Simulation summary

Q: What does optB88-vdW give for the (010) facet of KTlCdSnTe₄ in I222, #23 (12.6 Å thin film)?
A: The electron affinity χ is 4.3 eV.

Task: estimate the r2SCAN+rVV10 result for Ag2HgSI2 in Cmc21.
Answer: formation enthalpy -0.4 eV per atom

Q: What does r2SCAN+SOC give for TaVMo in Imma?
A: The mean atomic volume is 16 Å³/atom.

Q: What does DFT-HSE06 give for ZnCd7S8 in Cm?
A: The calculated band-gap energy is 2.3 eV.

Task: estimate the DFT-HSE06 result for the (101) facet of intermetallic Ta₂NbAl₂ in P4/mbm, #127 (12.4 Å thin film) (remark: doubtful: it includes the strain energy of another functional's geometry).
Answer: specific surface energy 2.7 J/m^2

Q: What does TM give for the (010) facet of TaFeGe (tantalum iron germanide) in Pnma, #62 (7.6 Å thin film)?
A: The N(E) within ~0.2 eV of EF is 0.696 states/eV per atom, the spin polarization near EF is -0.76 % and the highest spin magnetic moment among all atomic sites is 2.313 μ_B.

Q: What does DFT-r2SCAN give for V substituting for Sn in IrSn in P-3m1 (1 in 18)?
A: The lattice constant a is 3.967 Å, the lattice constant c is 5.630 Å, the average distance from the dopant site to its 6 nearest neighbors is 2.475 Å and the lattice volume change on a per-atom basis is -1.177 %.

Q: What does DFT-r2SCAN give for the (001) facet of intermetallic PdNi₄Cu₄ in I4/mmm, #139 (7.1 Å thin film)?
A: The net magnetization is 0.3 μ_B/atom.

Task: estimate the DFT-HSE06 result for a neutral Rh vacancy (site 1 of 4) in SrLa3Rh8 in R3m (36-atom cell).
Answer: N(E) within ~0.4 eV of EF 0.480 states/eV per atom

Task: estimate the DFT-r2SCAN result for a neutral Cu interstitial in galena (PbS) in Fm-3m (32-atom cell, Pb-rich).
Answer: formation enthalpy 1.5 eV

Task: estimate the DFT-r2SCAN result for SrIn₂Ge₂O₈ in P-3, #147.
Answer: bulk modulus B 80 GPa

Task: estimate the DFT-r2SCAN result for MgPb₇Se₈ (magnesium lead selenide) in C2/m, #12.
Answer: formation enthalpy -0.8 eV per atom

Q: What does r2SCAN+rVV10 give for a neutral Ga-site vacancy (site 3 of 6) in Ga₆AlP₆As in R3m, #160 (42-atom supercell, referenced to the pure elements)?
A: The formation enthalpy is 4.6 eV.

Q: What does DFT-r2SCAN give for Fe on the Sn site in Sn₆SiO₈ in I-4m2, #119 (1 in every 12 substituted)?
A: The net μ_spin per cell is 4 μ_B and the highest spin magnetic moment among all atomic sites is 3.303 μ_B.

Task: estimate the DFT-HSE06 result for Zn on the Al site (8-fold site) in intermetallic BaGa₄Al₃ in P4/mmm, #123 (1 in every 12 substituted).
Answer: N(E) within ~0.4 eV of EF 0.245 states/eV per atom

Q: What does SOGGA11 give for neutral antisite Ca on the Sr sublattice in intermetallic SrCa₂Ir in Cmcm, #63 (24-atom supercell, referenced to the pure elements) (remark: doubtful: it includes the strain energy of another functional's geometry)?
A: The formation enthalpy is -0.3 eV.

Task: estimate the DFT-PBEsol result for a neutral Au-site vacancy (site 2 of 6) in intermetallic BaAu₁₂ in C2/m, #12 (26-atom supercell, Au-rich conditions).
Answer: formation enthalpy 0.9 eV

Task: estimate the HISS result for the (110) facet of CoNiGe (cobalt nickel germanide) in Pmc2₁, #26 (10.0 Å thin film) (remark: doubtful: it includes the strain energy of another functional's geometry).
Answer: specific surface energy -0.8 J/m^2

Task: estimate the DFT-r2SCAN result for K2PbSnAs2 in P3m1.
Answer: electron effective mass 0.15 m_e

Q: What does HSE06@PBE give for a 2D sheet of orthorhombic antimony selenide in Pnma, #62 (number of layers: 2)?
A: The calculated band-gap energy is 1.2 eV.
Experiment gives bulk Sb2Se3 (Pnma) a band gap of 1.15 eV.

Q: What does OFR2 give for TiCu4Al in Cmmm?
A: The N(E) within ~0.4 eV of EF is 0.311 states/eV per atom.

Q: What does vdW-DF2 give for a neutral Ir-site vacancy in ZrTiIr₂Co₂Zn₂ in P-4m2, #115 (32 atoms per supercell)?
A: The N(E) within ~0.4 eV of EF is 0.451 states/eV per atom.

Q: What does HSE06+D3 give for a 2D sheet of tellurium trioxide in C2/m, #12 (number of layers: 2)?
A: The electron effective mass is 0.42 m_e.

Q: What does DFT-r2SCAN give for Ti substituting for Fe in Cs4KLiFe2F12 in R-3m (1 in 4)?
A: The substitution energy is -4.2 eV.